HSE06 hybrid DFT gives the (10-10) surface of SrCaF2 [R-3m] (11.8 Å film) a work function of 2.69 eV.
DFT (PBEsol) predicts that the (11-20) surface of FePt2Au [R-3m] (6.9 Å film) has a work function of 4.95 eV.
HSE06 hybrid DFT gives the TaIrCo (10-10) surface [#194] (14.6 Å thick film) a work function of 3.80 eV.
BLYP predicts that the TaRh2Zn (100) surface [#139] (4.1 Å thick film) has a work function of 4.35 eV.
r2SCAN meta-GGA predicts that the MgAg8Sn2 (110) surface [#12] (7.9 Å thick film) has a work function of 4.22 eV.
DFT (PBEsol) predicts that the Ta3NbC2N2 (11-20) surface [#187] (7.4 Å thick film) has a work function of 4.31 eV.
HSE06 hybrid DFT predicts that the YCuSi (11-20) surface [#194] (8.2 Å thick film) has a work function of 3.58 eV.
DFT (PBEsol) predicts that a slab model of the (010) surface of TaPd6Cu5 (film thickness ca. 12 Å, Miller indices {110} in the underlying tetragonal lattice, Au substitution at the outermost Cu positions) has a work function of 5.03 eV.